Relaxed structures from a DFT study of Ga on In's site next to N on O's site in In2O3 (Ia-3)

They can include metastable forms and reference structures, such as a clean host or a free molecule. Learned potentials proposed many of the starting structures, and made any amorphous part.

A periodic cell (GaIn63NO95, charge -1), relaxed in DD-r2SCAN (23.2% exact exchange):
160
Lattice="-10.079 0 10.079 -10.079 0 -10.079 0 -10.079 -10.079" pbc="T T T"
In -10.453 -10.039 -17.664
O -8.9 -8.978 -16.682
O -11.711 -8.853 -16.276
In -10.125 -7.585 -15.504
In -7.572 -9.734 -15.122
O -13.562 -8.897 -14.001
O -11.182 -6.6 -13.951
O -8.987 -8.517 -13.944
O -6.235 -8.977 -13.57
In -9.742 -10.074 -12.607
In -4.694 -10.074 -12.594
In -12.602 -7.556 -12.607
In -7.553 -7.564 -12.592
In -10.421 -5.042 -12.61
O -11.273 -8.968 -11.64
O -8.886 -6.143 -11.638
O -14.012 -8.517 -11.264
O -3.964 -8.498 -11.324
O -11.179 -3.484 -11.272
O -8.533 -8.892 -11.2
O -6.133 -6.604 -11.239
O -11.636 -6.227 -11.196
In -10.075 -7.556 -10.426
In -12.599 -9.732 -10.081
In -7.542 -5.388 -10.068
In -12.595 -4.694 -10.082
In -2.588 -9.69 -9.994
In -15.119 -7.556 -9.735
In -4.991 -7.571 -9.675
In -10.079 -2.51 -9.735
O -16.675 -8.887 -8.972
O -6.668 -8.884 -8.966
O -13.555 -6.229 -8.977
O -8.518 -3.847 -8.973
O -11.622 -1.187 -8.981
O -11.184 -8.515 -8.895
O -8.977 -6.588 -8.891
O -3.371 -6.208 -8.881
O -14.006 -3.483 -8.891
O -1.11 -8.426 -8.819
O -13.931 -8.973 -8.519
O -16.299 -6.145 -8.517
O -6.216 -6.133 -8.507
O -11.266 -3.934 -8.522
O -8.89 -1.095 -8.517
N -3.807 -8.873 -8.433
In -15.464 -10.078 -7.557
In -10.423 -10.078 -7.56
In -5.322 -10.034 -7.563
In -17.645 -7.556 -7.558
In -12.598 -7.558 -7.56
In -7.563 -7.562 -7.558
Ga -2.575 -7.613 -7.569
In -14.772 -5.037 -7.558
In -9.736 -5.038 -7.56
In -12.591 -2.513 -7.558
In -7.556 -2.52 -7.559
In -4.655 -5.074 -7.546
O -1.248 -6.242 -6.696
O -8.908 -8.973 -6.586
O -11.268 -6.147 -6.597
O -16.31 -3.94 -6.591
O -6.213 -3.941 -6.596
O -13.924 -1.162 -6.562
O -3.863 -6.668 -6.254
O -11.643 -8.891 -6.152
O -16.233 -8.518 -6.231
O -6.186 -8.503 -6.198
O -14.016 -6.606 -6.233
O -8.969 -3.482 -6.228
O -11.17 -1.537 -6.232
O -18.63 -6.232 -6.144
O -8.528 -6.226 -6.143
O -13.554 -3.869 -6.148
O -3.472 -3.862 -6.142
O -6.598 -1.189 -6.142
In -10.081 -7.563 -5.379
In -15.119 -2.525 -5.375
In -5.037 -2.529 -5.383
In -2.499 -5.421 -5.086
In -12.607 -0.328 -5.061
In -7.559 -9.739 -5.037
In -12.6 -5.387 -5.037
In -17.647 -4.706 -5.041
In -7.554 -4.7 -5.041
In -15.12 -7.563 -4.697
In -5.025 -7.564 -4.718
In -10.081 -2.513 -4.702
O -13.56 -8.891 -3.955
O -11.189 -6.603 -3.852
O -16.68 -6.232 -3.929
O -6.593 -6.229 -3.934
O -11.634 -3.85 -3.933
O -1.559 -3.863 -3.947
O -3.934 -1.561 -3.853
O -8.524 -1.19 -3.934
O -8.982 -8.524 -3.839
O -16.226 -3.492 -3.847
O -6.146 -3.481 -3.849
O -14.017 -1.561 -3.835
O -6.228 -8.971 -3.47
O -13.932 -6.145 -3.489
O -3.848 -6.145 -3.499
O -18.968 -3.934 -3.482
O -8.89 -3.932 -3.483
O -11.275 -1.1 -3.489
In -9.754 -10.073 -2.501
In -12.601 -7.571 -2.514
In -7.562 -7.56 -2.515
In -15.457 -5.052 -2.506
In -10.42 -5.041 -2.518
In -5.375 -5.041 -2.525
In -17.636 -2.52 -2.52
In -12.599 -2.52 -2.516
In -7.559 -2.517 -2.517
In -2.519 -2.516 -2.517
In -14.778 -0.002 -2.516
O -8.892 -6.146 -1.554
O -3.848 -3.935 -1.558
O -6.233 -1.101 -1.561
O -11.284 -8.982 -1.513
O -13.925 -3.94 -1.548
O -16.308 -1.108 -1.55
O -6.142 -6.593 -1.188
O -11.184 -3.48 -1.183
O -19.051 -1.558 -1.19
O -8.975 -1.553 -1.188
O -8.529 -8.886 -1.095
O -11.635 -6.221 -1.121
O -16.675 -3.85 -1.104
O -6.59 -3.848 -1.108
O -13.561 -1.188 -1.099
O -3.479 -1.183 -1.104
In -10.102 -7.556 -0.314
In -15.116 -2.524 -0.336
In -5.034 -2.504 -0.337
In -7.556 -5.374 0
In -12.586 -4.708 0.022
In -17.643 -0.34 0.004
In -7.56 -0.337 0.009
In -10.073 -2.518 0.347
O -8.52 -3.852 1.111
O -11.64 -1.18 1.107
O -8.948 -6.587 1.182
O -14.012 -3.475 1.194
O -16.224 -1.554 1.192
O -6.144 -1.555 1.191
O -11.256 -3.909 1.568
O -8.899 -1.112 1.563
In -9.767 -5.067 2.514
In -12.603 -2.517 2.518
In -7.552 -2.513 2.523
O -13.934 -1.11 3.481
O -8.982 -3.492 3.847
O -11.19 -1.556 3.852
O -6.583 -1.176 3.926
In -12.602 -0.345 5.037
In -10.081 -2.522 5.379
O -8.526 -1.189 6.149
O -11.268 -1.106 6.596

A periodic cell (GaIn63NO95, charge +1), relaxed in r2SCAN:
160
Lattice="-10.1569 0 10.1569 -10.1569 0 -10.1569 0 -10.1569 -10.1569" pbc="T T T"
In -10.449 -10.063 -17.688
O -8.919 -9.004 -16.771
O -11.709 -8.922 -16.322
In -10.131 -7.578 -15.548
In -7.594 -9.804 -15.215
O -13.673 -8.964 -14.131
O -9.022 -8.58 -14.025
O -11.281 -6.657 -14.032
O -6.26 -9.035 -13.644
In -4.724 -10.12 -12.698
In -12.698 -7.642 -12.695
In -7.601 -7.616 -12.678
In -10.471 -5.126 -12.714
O -11.345 -9.078 -11.732
O -8.934 -6.214 -11.719
O -14.121 -8.604 -11.356
O -6.137 -6.679 -11.353
O -11.252 -3.622 -11.402
O -8.564 -8.978 -11.268
O -11.719 -6.328 -11.271
O -3.845 -8.764 -11.249
In -10.148 -7.644 -10.496
In -12.696 -9.827 -10.155
In -12.708 -4.791 -10.17
Ga -2.474 -9.56 -10.073
In -7.621 -5.41 -10.149
In -10.269 -2.499 -9.902
In -15.243 -7.642 -9.817
In -5.056 -7.621 -9.797
O -8.639 -3.852 -9.075
O -16.828 -8.971 -9.029
O -6.625 -8.957 -9.042
O -1.144 -8.655 -8.954
O -11.273 -8.603 -8.957
O -9.046 -6.642 -8.964
O -13.667 -6.325 -9.039
O -3.501 -6.26 -9.04
O -14.188 -3.624 -8.965
O -14.048 -9.075 -8.582
O -3.819 -9.017 -8.606
O -16.437 -6.205 -8.592
O -6.277 -6.187 -8.592
O -11.399 -3.905 -8.619
O -9.127 -1.095 -8.633
In -12.802 -2.473 -7.758
In -9.851 -5.051 -7.654
In -5.414 -10.137 -7.631
In -17.752 -7.599 -7.604
In -12.699 -7.638 -7.616
In -7.623 -7.604 -7.617
In -2.55 -7.586 -7.585
In -14.899 -5.112 -7.594
In -4.753 -5.054 -7.617
In -7.672 -2.537 -7.643
O -8.96 -9.032 -6.65
O -11.363 -6.185 -6.668
O -6.302 -3.942 -6.657
O -14.058 -1.089 -6.657
O -1.195 -6.184 -6.64
O -16.437 -3.971 -6.642
O -11.308 -1.531 -6.426
O -16.333 -8.584 -6.258
O -6.196 -8.58 -6.285
O -14.109 -6.65 -6.26
O -3.98 -6.629 -6.275
O -9.074 -3.49 -6.298
O -11.73 -8.958 -6.179
O -18.736 -6.26 -6.19
O -8.604 -6.254 -6.213
O -13.658 -3.853 -6.225
O -3.529 -3.866 -6.178
O -6.68 -1.196 -6.209
In -10.156 -7.602 -5.431
In -15.233 -2.542 -5.429
In -5.093 -2.527 -5.404
In -7.628 -9.817 -5.081
In -12.693 -5.399 -5.094
In -2.555 -5.42 -5.073
In -17.763 -4.727 -5.071
In -7.632 -4.728 -5.095
In -12.713 -0.337 -5.105
In -10.176 -2.524 -4.782
In -15.226 -7.601 -4.723
In -5.09 -7.619 -4.735
O -16.795 -6.274 -3.952
O -6.664 -6.273 -3.972
O -11.726 -3.863 -3.98
O -1.55 -3.894 -3.993
O -8.574 -1.195 -3.967
O -13.653 -8.953 -3.928
O -9.068 -8.591 -3.874
O -11.268 -6.632 -3.884
O -16.336 -3.505 -3.874
O -6.192 -3.506 -3.887
O -14.113 -1.566 -3.893
O -3.953 -1.563 -3.762
O -11.34 -1.111 -3.578
O -6.288 -9.042 -3.514
O -14.019 -6.206 -3.486
O -3.884 -6.211 -3.51
O -19.104 -3.973 -3.51
O -8.964 -3.947 -3.534
In -7.631 -7.62 -2.55
In -12.694 -2.53 -2.552
In -7.604 -2.544 -2.552
In -9.839 -10.153 -2.518
In -12.662 -7.618 -2.529
In -15.564 -5.076 -2.532
In -10.495 -5.061 -2.548
In -5.435 -5.102 -2.549
In -2.499 -2.613 -2.535
In -17.77 -2.541 -2.544
In -14.899 -0.005 -2.547
In -9.799 -0.009 -2.547
O -8.965 -6.189 -1.571
O -14.029 -3.954 -1.566
O -3.894 -3.997 -1.587
O -16.435 -1.115 -1.566
O -11.391 -9.042 -1.478
O -6.141 -1.142 -1.538
O -6.207 -6.665 -1.197
O -11.261 -3.489 -1.208
O -19.195 -1.573 -1.216
O -8.988 -1.574 -1.201
O -8.603 -8.955 -1.117
O -11.726 -6.27 -1.104
O -16.798 -3.893 -1.115
O -6.669 -3.897 -1.132
O -13.664 -1.203 -1.124
O -3.164 -1.528 -0.704
In -10.148 -7.608 -0.341
In -5.099 -2.624 -0.305
In -15.245 -2.533 -0.343
In -7.626 -5.434 0.001
In -12.694 -4.711 0.002
In -7.59 -0.352 0.009
In -17.803 -0.343 -0.01
In -10.146 -2.535 0.345
N -2.142 -1.255 0.434
O -8.584 -3.887 1.117
O -11.728 -1.206 1.128
O -9.062 -6.665 1.214
O -14.13 -3.482 1.209
O -16.417 -1.571 1.193
O -6.188 -1.578 1.206
O -11.358 -3.954 1.572
O -8.956 -1.114 1.567
In -9.814 -5.065 2.544
In -7.617 -2.538 2.549
In -15.595 -0.01 2.547
In -10.499 -0.002 2.546
In -12.699 -2.533 2.558
O -14.055 -1.11 3.574
O -9.041 -3.502 3.88
O -11.278 -1.563 3.898
O -6.646 -1.193 3.961
In -12.681 -0.343 5.109
In -10.145 -2.54 5.425
O -8.597 -1.195 6.198
O -11.363 -1.126 6.679

A periodic cell (GaIn63NO95, net moment 1 μB), relaxed in r2SCAN:
160
Lattice="-10.1569 0 10.1569 -10.1569 0 -10.1569 0 -10.1569 -10.1569" pbc="T T T"
In -10.507 -10.155 -17.773
O -8.962 -9.039 -16.804
O -11.734 -8.959 -16.349
In -10.161 -7.619 -15.571
In -7.621 -9.819 -15.238
O -13.651 -8.96 -14.083
O -9.064 -8.599 -14.023
O -11.283 -6.674 -14.014
O -6.282 -9.041 -13.672
In -4.735 -10.155 -12.699
In -14.868 -10.144 -12.658
In -7.625 -7.621 -12.697
In -10.497 -5.09 -12.693
In -12.694 -7.644 -12.639
O -8.965 -6.209 -11.72
O -11.449 -9.158 -11.592
O -3.963 -8.585 -11.353
O -6.194 -6.651 -11.355
O -11.273 -3.516 -11.355
O -8.608 -8.965 -11.275
O -14.103 -8.603 -11.285
O -11.716 -6.292 -11.257
In -10.165 -7.643 -10.474
Ga -12.671 -9.9 -10.158
In -2.542 -9.811 -10.158
In -7.616 -5.422 -10.157
In -12.698 -4.738 -10.158
In -15.257 -7.588 -9.848
In -5.078 -7.614 -9.81
In -10.16 -2.539 -9.813
O -16.783 -8.937 -9.066
O -13.693 -6.288 -9.061
O -6.651 -8.959 -9.042
O -11.238 -8.607 -8.959
O -1.12 -8.584 -8.96
O -9.027 -6.645 -8.957
O -3.503 -6.267 -9.036
O -8.595 -3.881 -9.044
O -14.121 -3.515 -8.959
O -11.732 -1.198 -9.041
N -13.889 -9.266 -8.701
O -3.883 -9.038 -8.584
O -16.443 -6.186 -8.595
O -6.268 -6.194 -8.583
O -11.361 -3.966 -8.589
O -8.965 -1.107 -8.589
In -12.696 -7.655 -7.666
In -10.501 -10.146 -7.64
In -17.775 -7.615 -7.618
In -7.614 -7.616 -7.611
In -2.54 -7.614 -7.614
In -14.895 -5.083 -7.615
In -9.818 -5.086 -7.622
In -4.728 -5.073 -7.612
In -12.699 -2.54 -7.616
In -7.626 -2.542 -7.619
O -11.366 -6.211 -6.673
O -8.951 -9.046 -6.646
O -1.197 -6.19 -6.638
O -16.432 -3.964 -6.645
O -6.277 -3.962 -6.65
O -14.039 -1.115 -6.64
O -16.35 -8.595 -6.292
O -6.186 -8.587 -6.268
O -14.117 -6.662 -6.293
O -3.961 -6.65 -6.263
O -9.047 -3.511 -6.28
O -11.277 -1.569 -6.276
O -11.728 -8.966 -6.192
O -18.746 -6.278 -6.192
O -8.593 -6.276 -6.192
O -13.668 -3.883 -6.194
O -3.501 -3.879 -6.197
O -6.641 -1.196 -6.206
In -10.163 -7.625 -5.434
In -15.232 -2.538 -5.412
In -5.073 -2.54 -5.426
In -7.612 -9.814 -5.074
In -12.693 -5.43 -5.093
In -2.545 -5.43 -5.063
In -17.774 -4.737 -5.076
In -7.62 -4.734 -5.082
In -12.7 -0.342 -5.073
In -15.238 -7.619 -4.745
In -5.071 -7.623 -4.718
In -10.158 -2.54 -4.736
O -13.669 -8.96 -3.962
O -16.807 -6.278 -3.962
O -6.648 -6.274 -3.969
O -11.733 -3.877 -3.965
O -1.566 -3.89 -3.961
O -8.592 -1.196 -3.962
O -9.042 -8.589 -3.884
O -11.275 -6.65 -3.891
O -16.349 -3.51 -3.879
O -6.194 -3.504 -3.886
O -14.119 -1.564 -3.86
O -3.96 -1.572 -3.879
O -6.266 -9.041 -3.493
O -14.04 -6.189 -3.514
O -3.878 -6.209 -3.481
O -19.116 -3.966 -3.505
O -8.959 -3.964 -3.511
O -11.351 -1.109 -3.515
In -12.7 -7.616 -2.544
In -7.626 -7.614 -2.549
In -15.575 -5.074 -2.534
In -10.508 -5.077 -2.549
In -5.424 -5.071 -2.547
In -17.768 -2.543 -2.535
In -12.683 -2.514 -2.523
In -7.617 -2.533 -2.546
In -2.537 -2.543 -2.54
In -9.842 -0.005 -2.511
O -11.354 -9.042 -1.575
O -8.969 -6.195 -1.574
O -3.881 -3.963 -1.57
O -14.035 -3.93 -1.568
O -16.411 -1.118 -1.565
O -6.274 -1.11 -1.57
O -6.21 -6.634 -1.213
O -11.267 -3.509 -1.2
O -19.193 -1.571 -1.198
O -9.035 -1.573 -1.2
O -8.586 -8.959 -1.116
O -11.735 -6.272 -1.12
O -16.795 -3.879 -1.111
O -6.65 -3.875 -1.12
O -3.506 -1.198 -1.117
O -13.593 -1.127 -1.069
In -10.162 -7.616 -0.347
In -15.214 -2.51 -0.338
In -5.078 -2.538 -0.345
In -7.634 -5.411 -0.007
In -12.694 -4.726 -0.001
In -17.774 -0.343 -0.004
In -7.619 -0.345 0.001
In -10.164 -2.522 0.338
O -11.744 -1.141 1.039
O -8.595 -3.877 1.116
O -9.048 -6.647 1.197
O -14.117 -3.496 1.198
O -16.379 -1.582 1.189
O -6.192 -1.57 1.198
O -11.355 -3.938 1.569
O -8.96 -1.121 1.569
In -9.819 -5.073 2.541
In -12.697 -2.509 2.516
In -7.617 -2.541 2.54
In -15.571 -0.018 2.507
In -5.424 0 2.542
O -14.024 -1.114 3.521
O -9.038 -3.511 3.883
O -11.263 -1.569 3.857
O -6.646 -1.2 3.965
In -12.688 -0.344 5.08
In -10.155 -2.542 5.417
O -8.581 -1.201 6.198
O -11.349 -1.123 6.642
In -9.81 -0.002 7.616
